Task: estimate the HSE06 on r2SCAN geometries result for an O atom (bonded to 3 In and 1 Ga; 2.95 Å from the defect) at interstitial H (charge -1; as H on metal; nearest metals In at 1.8 Å, Ga at 2.5 Å, Zn at 2.7 Å, In at 3.0 Å and Ga at 3.1 Å) in a-InGaZnO (In:Ga:Zn = 3:2:1) (remark: such values missed their lab check; a learned potential made the glass; usually not the lowest form at this charge).
Answer: quadrupole coupling C_Q of ¹⁷O 2.03 MHz

Task: estimate the DD-r2SCAN result for a vacancy–Zn defect pair (VAs–ZnGa) in CuAu-I ordered InGaAs2 (space group #115) (ordered phase of the alloy, minimum-energy defect configuration at each q) (remark: not checked against measurements).
Answer: relaxation volume (charge +2, Fermi level at the valence band top) 22.5 Å³, relaxation volume (charge +2, Fermi level at the conduction band bottom) 54.4 Å³, slope of the formation energy with tensile biaxial strain in the (001) plane (charge +2, Fermi level at the valence band top) -172 meV/%, slope of the formation energy with tensile strain under uniaxial stress along [100] of the tetragonal cell (charge +2, Fermi level at the valence band top, minimum over orientations) -113 meV/% and slope of the formation energy with tensile strain under uniaxial stress along [100] of the tetragonal cell (charge +2, Fermi level at the valence band top, maximum over orientations) -56 meV/%

Q: What does r2SCAN+rVV10//rev-vdW-DF2 give for the reaction Rh(EtCp)(chd)* + H* → Rh(chd)* + EtCpH* on Rh(100) (EtCpH: 1-ethylcyclopentadiene, chd: 1,3-cyclohexadiene) (remark: the same calculation in rev-vdW-DF2 missed its lab check; the path may rise further; only an estimate, as no saddle converged)?
A: The activation barrier from the separately adsorbed reactants is 0.23 eV.

Q: What does transition-state theory with Eckart tunneling on CCSD(T)//ωB97X-D3(BJ) give for the protonolysis reaction Ti(OH)Cl3(g) + H2O(g) → Ti(OH)2Cl2(g) + HCl(g) (remark: the same calculation in ωB97M-V missed its lab check on rates; its basis overbinds saddles with such heavy atoms, so the barrier is probably too low)?
A: The log10 of the rate constant in cm³ molecule⁻¹ s⁻¹ (100 °C, high-pressure limit) is -20.0, the log10 of the rate constant in cm³ molecule⁻¹ s⁻¹ (200 °C, high-pressure limit) is -18.7, the log10 of the rate constant in cm³ molecule⁻¹ s⁻¹ (300 °C, high-pressure limit) is -17.9 and the log10 of the rate constant in cm³ molecule⁻¹ s⁻¹ (400 °C, high-pressure limit) is -17.2.

Task: estimate the PBEsol ΔSCF on r2SCAN+rVV10 geometries result for a C atom (bonded to 3 H and N; C-N 1.46 Å; one of 5 alike) of intact adsorbed HfCp(NMe2)3 on bare bixbyite In2O3(111) (coverage 0.56 per nm²) (remark: its lab check passed, but had no case like this; at best metastable, as a reacted form is lower).
Answer: core-level C 1s binding energy (from the vacuum level of the adsorbate-free surface, calibrated to one measured line) 290.99 eV

Task: estimate the RPBE result for germanium dangling bond with two Ge neighbors and one O neighbor, near the interface between Ge(001) and HfO2 (0.4 Å into the Ge from interface 2, the lower (001) face of Ge against HfO2, total charge 0, reaction: among the atoms of Ge-H + HF, a step that breaks Ge-H, O-Hf, Hf-O, O-H and Hf-F and forms Ge-F, Hf-O and H-H) (remark: one path at one site in one model; a more direct path may be much lower; an end point may not be fully relaxed; may include a change elsewhere in the stack; more than one step, with one saddle converged; the path dips below its start; not checked against measurements).
Answer: forward barrier 1.14 eV

Q: What does DFT-r2SCAN give for Mo-doped MgZnO2 (Pmc2₁) with 3.12% of the Zn sites replaced by Mo (6.6×10²⁰ cm⁻³) (ordered alloy, periodic array of neutral dopants, at the undoped r2SCAN lattice, site symmetry 1, no spin-orbit coupling) (remark: not checked against measurements; another form is close in energy, and other methods may prefer it)?
A: The shift of the valence band edge on doping (aligned at the host's cores) is -0.012 eV, the spectral weight kept by the valence band edge is 90 %, the share of the valence band edge on Mo is 0.0 %, the spin splitting of the valence band edge (minority minus majority) is 0.003 eV, the shift of the conduction band edge on doping (aligned at the host's cores) is -0.086 eV and the spectral weight kept by the conduction band edge is 58 %.

Q: What does r2SCAN+rVV10 on r2SCAN geometries give for the recoil ejection of AlF from the surface of initially bare Al(110), then modified (added F: 6.7 per nm²) (kick along the outward normal to the group AlF as a whole, which has 4 Al-F bonds to the surface and whose Al lies 1.64 Å below the highest atom, 0.90 nm² cell at 0 K) (remark: the same calculation in r2SCAN missed its lab check on differences between elements' cohesive energies)?
A: The frozen-atom removal energy (to take neutral AlF far away with every atom frozen) is 6.88 eV.

Q: What does DFT-PBEsol give for the band of the symmetric C-H stretch of CH3 bonded to N (one mode per cell) at the reacting site after the step SiMe3(NMe2) → SiMe3* + NMe2* on Ru(0001), with a quarter layer of O in hcp hollows (2×2) (1.0 nm² cell) (remark: not checked against measurements; the product may have lower forms)?
A: The infrared intensity (per cell, field normal to the surface) is 8.0 km/mol.

Q: What does r2SCAN+rVV10 give for the reaction Si-O + H2 → Si-H + H-O of one molecule with one Si-O bond in a-SiOₓ (x = 1.5, Si44O66 model) (at one 1.65 Å bond picked for a low product, with the attacked Si bonded to 2 O and 2 Si, and the leaving O to 2 Si at an angle of 153° to the bond, at the transition state) (remark: the glass is a bond-switching model)?
A: The imaginary wavenumber with the rest of the glass held still is 986 cm-1, the distance from the attacked Si to the leaving O is 1.95 Å, the distance from the attacked Si to the molecule's attacking H is 1.68 Å, the distance from the molecule's attacking H to the transferred H is 1.14 Å and the distance from the leaving O to the transferred H is 1.13 Å.

Task: estimate the PBEsol (partly with r2SCAN force constants) + T-matrix and Boltzmann transport result for Er on Hf's site in monoclinic HfO2 (space group P21/c) (charge -1, no free-carrier scattering, 1e20 defects/cm³, averaged over directions) (remark: the same calculation in r2SCAN missed its lab check on dopants that give free carriers; the host's anharmonic force constants fit less well than usual).
Answer: lattice thermal conductivity at 300 K (with only the defect's mass change) 13.1 W/(m K)

Q: What does HSE06//r2SCAN+rVV10 give for the removal of one surface atom as TiCl4(g) on TiO2-terminated tetragonal SrTiO3 (001), bare before modification, with 7.4 O/nm² substituted by 2 Cl each (lateral cell area of 1.21 nm²) (remark: not checked against measurements; a rebuilt layer, which a real surface needn't reach; an upper bound)?
A: The removal energy (at the easiest site found, with any ligands taken from the surface) is 0.98 eV.

Task: estimate the DFT-r2SCAN result for vacancy-compensated Be-doped Pca2₁ ZrO2, Be on 3.12% of cation sites and vacancies on 1.56% of O sites (in-plane lattice fixed to the polar phase's (001) plane at +2% biaxial strain, most stable orientation of this phase, one Zr31BeO63 special quasirandom structure) (remark: not checked against measurements).
Answer: shortest edge of the pseudocubic cell 5.026 Å, middle edge of the pseudocubic cell 5.191 Å and longest edge of the pseudocubic cell 5.391 Å

Task: estimate the DFT-r2SCAN result for cubic Al3Sc (space group #221) (L12 phase, under P = 8 GPa, tensile loading along [100], remaining stress components relaxed, stress and strain referred to the hydrostatically compressed state) (remark: past the first instability in r2SCAN).
Answer: transverse strain (perpendicular to the load and to [010], at 47.5% tensile strain) -5.5 %

Task: estimate the PBEsol ΔSCF on r2SCAN+rVV10 geometries result for a C atom (bonded to H and 2 C, and to Cu of the surface; one of 3 alike) of intact adsorbed pyridine on bare (100)-oriented copper surface (surface concentration Γ = 0.99 nm⁻²) (remark: not checked against measurements).
Answer: core-level C 1s binding-energy shift (relative to C bonded to H and 2 C in gaseous pyridine, a mean over 3 such atoms, after adding the adsorbate-free surface's work function) -1.83 eV

Task: estimate the rev-vdW-DF2//r2SCAN+rVV10 result for the reaction O-H* + Si2Cl6 + NH3 → O-Si(SiCl3)Cl2* + NH3·HCl (first ligand exchange; SiCl3 = trichlorosilyl) on α-cristobalite SiO2(101) with 4.9 single silanols per nm² (1.63 nm² cell) (remark: not checked against measurements).
Answer: co-adsorption energy of both molecules before reaction (negative if bound) -1.33 eV

Task: estimate the HSE06 on r2SCAN geometries result for an O atom (bonded to 3 In and 1 Zn; 3.03 Å from the defect) at an O vacancy (charge +2; the missing O was bonded to 4 In; nearest metals In at 2.3 Å, In at 2.4 Å, In at 2.5 Å, In at 2.8 Å and Zn at 3.4 Å) in amorphous In-Zn oxide (In:Zn = 2:1) (remark: such values missed their lab check; a learned potential made the glass).
Answer: quadrupole coupling C_Q of ¹⁷O -1.93 MHz

Q: What does RPBE//rev-vdW-DF2 give for the reaction Ru(tmm)(CO)3* → Ru(CH2C(CH)CH2)(CO)3* + H* on Al-terminated RuAl(100) precovered with 3.1 CH3CH(CH2)CH3 per nm² (1.61 nm² cell, tmm: trimethylenemethane) (remark: the reactant is unbound in this method, so this means little)?
A: The activation barrier from the adsorbed reactant is 1.59 eV.

Task: estimate the DFT-r2SCAN result for an O atom (bonded to 2 In and 2 Zn; 3.17 Å from the defect) at an O vacancy (charge +2; the missing O was bonded to 2 In and 2 Zn; nearest metals In at 2.4 Å, In at 2.5 Å, Zn at 2.5 Å, Zn at 2.9 Å and Zn at 2.9 Å) in amorphous oxide of In and Zn in the atomic ratio 1:3 (remark: not checked against measurements; a learned potential made the glass; without the cell's charged background, about 0.2 eV higher per unit of positive charge; with the core hole its sign may differ).
Answer: initial-state O 1s binding-energy shift (relative to its element's mean in the defect-free film) 0.86 eV and initial-state O 1s binding-energy shift (relative to the same atom without the defect) 0.26 eV

Q: What does ωB97M-V/SMD//B3LYP-D4 give for the aqueous reaction HF + C2H8O2Si2 (SMILES O[Si]1(O)C[SiH2]C1) → SiF(OH)2(CH2SiH2CH3) (undissociated molecules at 1 mol/L in pure water, no explicit solvent) (remark: checked against only a few measurements; the continuum hydrates HF too weakly)?
A: The Gibbs energy of reaction at 25 °C is -191.6 kJ/mol and the electronic energy of reaction is -231.7 kJ/mol.

Q: What does PBEsol ΔSCF on r2SCAN+rVV10 geometries give for a surface O atom (bonded to Ga and In, and to Sn of the adsorbate; 1.2 Å below the adsorbate-free surface's top heavy atom) beside the adsorbed product of the step O-SnMe3* + H2O → O-SnMe2(OH)* + CH4 (earlier: SnMe4 binds at O-H and loses Me as CH4) on InGaZnO4 (amorphous, 6.9 surface OH per nm²) (surface concentration Γ = 0.86 nm⁻²) (remark: its lab check passed, but had no case like this; one small patch, and a learned potential made the glass; the surface is metastable, as it has a lower form; the product may have lower forms)?
A: The core-level O 1s binding energy (from the vacuum level of the adsorbate-free surface, calibrated to one measured line) is 535.89 eV and the core-level O 1s binding-energy shift (relative to the substrate's own line) is 1.24 eV.

Q: What does B3LYP-D4/C-PCM give for the first transition state in the aqueous cleavage of the Si-N bond of Si(CH3)2(NH2)-NHSiH3 (a cluster model of SiCN) by two HF (3 further explicit waters, etchant at 1 mol/L, its parts already together, associative path; at this point: Si-F forms and H transfer)?
A: The Si-N distance (bond to the leaving group) is 1.748 Å, the magnitude of the imaginary frequency is 121 cm-1, the Si-F distance (forming bond) is 2.362 Å and the angle between the forming bond and the bond to the leaving group is 80 degrees.

Task: estimate the DD-r2SCAN result for W incorporated on the Ga sublattice (WGa) in ZB GaAs (ground-state configuration in each charge state).
Answer: isotropic principal value of the elastic dipole (positive if it expands the crystal) (charge -1, Fermi level at the valence band top) 1.4 eV

Task: estimate the DFT-r2SCAN result for dissolved Zn in orthorhombic Mo2C (space group #60) (element-rich limits at μi = μi(pure element) or where a vacancy formation energy reaches zero, other compounds neglected) (remark: not checked against measurements).
Answer: equilibrium activation energy of diffusion as an interstitial, from its most stable site (Mo-rich) 4.33 eV and equilibrium activation energy of diffusion as an interstitial, from its most stable site (C-rich) 4.58 eV